First-principles data

[RPBE] Mn₄Al₁₁ intermetallic (space group P1̄, triclinic), (0 1 0) facet: adsorption energy of atomic chlorine at the GGA-RPBE level = -1.28 eV
[RPBE] Ti₂Sn intermetallic (space group P6₃/mmc, hexagonal), (112̄0) facet: adsorption energy of atomic chlorine at the GGA-RPBE level = -2.32 eV, E_ads of OH (RPBE) = -2.00 eV, E_ads(Cl) − E_ads(OH) (RPBE) = -0.32 eV
[RPBE] Ni₆Sn₂GeSi (space group Pmm2, orthorhombic), (0 1 0) facet: adsorption energy of atomic chlorine at the GGA-RPBE level = -0.91 eV, E_ads of OH (RPBE) = 0.04 eV, E_ads(Cl) − E_ads(OH) (RPBE) = -0.95 eV
[RPBE] nickel arsenide NiAs (space group I4/mmm, tetragonal), (0 0 1) facet: adsorption energy of atomic chlorine at the GGA-RPBE level = 0.06 eV
[RPBE] MgHg (space group Pm-3m), (110) surface (remark: relaxed again to a volume 9% larger than its try's): adsorption energy of atomic chlorine at the GGA-RPBE level = -1.39 eV
[RPBE] Ti₆Sn₅ intermetallic (space group P6₃/mmc, hexagonal), (101̄1) facet (remark: relaxed again to a volume 10% larger than its try's): adsorption energy of atomic chlorine at the GGA-RPBE level = -2.29 eV, E_ads of OH (RPBE) = -1.87 eV, E_ads(Cl) − E_ads(OH) (RPBE) = -0.41 eV
[RPBE] Mn₇Al₁₀Pb₂ intermetallic (space group P4/nmm, tetragonal), (0 0 1) facet: adsorption energy of atomic chlorine at the GGA-RPBE level = -0.51 eV
[RPBE] NiRuAl₂ intermetallic (space group Fm3̄m, cubic), (1 1 0) facet: adsorption energy of atomic chlorine at the GGA-RPBE level = -0.93 eV, E_ads of OH (RPBE) = -0.48 eV, E_ads(Cl) − E_ads(OH) (RPBE) = -0.45 eV
[RPBE] Ti₃V₂Sn₃ intermetallic (space group P6₃/mcm, hexagonal), (0001) facet: adsorption energy of atomic chlorine at the GGA-RPBE level = -2.07 eV, E_ads of OH (RPBE) = -1.87 eV, E_ads(Cl) − E_ads(OH) (RPBE) = -0.19 eV
[RPBE] TaNi₆Sn intermetallic (space group P4/mmm, tetragonal), (0 0 1) facet: adsorption energy of atomic chlorine at the GGA-RPBE level = -1.52 eV, E_ads of OH (RPBE) = -0.23 eV, E_ads(Cl) − E_ads(OH) (RPBE) = -1.29 eV
[RPBE] Ni21Sn2B6 (space group Fm-3m), (111) surface: adsorption energy of atomic chlorine at the GGA-RPBE level = -1.08 eV, E_ads of OH (RPBE) = -0.38 eV, E_ads(Cl) − E_ads(OH) (RPBE) = -0.71 eV
[RPBE] Cu₂MnAl Heusler alloy (space group Fm3̄m, cubic), (1 0 0) facet: adsorption energy of atomic chlorine at the GGA-RPBE level = -1.38 eV, E_ads of OH (RPBE) = -0.95 eV, E_ads(Cl) − E_ads(OH) (RPBE) = -0.43 eV
[RPBE] CoNiAl₂ intermetallic (space group Fm3̄m, cubic), (2 1 0) facet: adsorption energy of atomic chlorine at the GGA-RPBE level = -1.59 eV, E_ads of OH (RPBE) = -1.33 eV, E_ads(Cl) − E_ads(OH) (RPBE) = -0.26 eV
[RPBE] Hf₁₂Ti₉Mo₄Sn₁₅ intermetallic (space group P6₃/mcm, hexagonal), (0001) facet (remark: relaxed again to a volume 9% larger than its try's): adsorption energy of atomic chlorine at the GGA-RPBE level = -2.24 eV, E_ads of OH (RPBE) = -2.01 eV, E_ads(Cl) − E_ads(OH) (RPBE) = -0.23 eV